First-principles data

Q: What does B1WC give for ordered CdAs0.5P1.5 (C2, #5) (remark: doubtful: it includes the strain energy of another functional's geometry)?
A: The energy of mixing from CdAs2 and CdP2 in the I4122 structure is 11.51 meV/atom.

Task: estimate the AM05 result for Cd4As5P3 (P2).
Answer: energy of mixing from CdAs2 and CdP2 in the I4122 structure 18.94 meV/atom

Q: What does DFT (LDA) give for CdAsP (I2_12_12_1, #24) (remark: doubtful: it includes the strain energy of another functional's geometry)?
A: The energy of mixing from CdAs2 and CdP2 in the I4122 structure is 20.23 meV/atom.